## hexagonal C₆H₆N₉Na₃O₃ [#190]
r2SCAN+rVV10 results
electron band mass: 13.00 mₑ

## trigonal BaNpMoO₆ [#149]
r²SCAN results
electron band mass: 8.20 mₑ

## NaCO2Br [C2/m]
r²SCAN results
electron band mass: 0.52 mₑ

## MnV5Cl12 [C2/m]
r2SCAN+U+rVV10 results
electron band mass: 5.30 mₑ